First-principles data

Pt<sub>2</sub>Ru [C2/m] | HSEsol | calculated band gap: 0.00 eV
PbSrBa<sub>2</sub>Te<sub>4</sub> [P2/m] | MS2 | calculated band gap: 2.10 eV
ordered Ba<sub>0.5</sub>Sr<sub>0.5</sub>AlGaO<sub>4</sub> [P-3] | hybrid DFT (HSE06) | calculated band gap: 5.40 eV
SiS<sub>2</sub> [Ibam], at 6 GPa | SCAN+rVV10 | calculated band gap: 2.61 eV
Zn<sub>5</sub>MgS<sub>5</sub>Se [P3m1], on the lattice of CdZn5S5Se | CAM-B3LYP | calculated band gap: 5.46 eV
TiHf<sub>2</sub>SiC<sub>4</sub> [P3m1] | DFT (r2SCAN) | calculated band gap: 1.09 eV
Au<sub>2</sub>Cs<sub>3</sub>Cl [P4/mmm] | hybrid DFT (HSE06) | calculated band gap: 2.00 eV
ST12 Ge, +2.25% shear strain between [110] and [001] | DFT (r2SCAN) | calculated band gap: 0.68 eV